Heusler MnCu2Sb: calculated and measured properties

Lattice constant a
- calculated, DFT-r2SCAN: 6.279 Å
- calculated, DFT-PBEsol: 6.193 Å
- measured: 6.097 Å (L2_1 (Heusler))
- measured: 6.096 Å (Cu2MnAl type)